First-principles data

## Ti₆SiAs (Pm-3)
HSE06 results
electronic density of states near the Fermi level (within about 0.2 eV): 1.062 states/eV per atom

## Al₃In₂P₅ (I-4m2), under 3 GPa pressure
r²SCAN results
cell volume per atom: 21.7 Å³/atom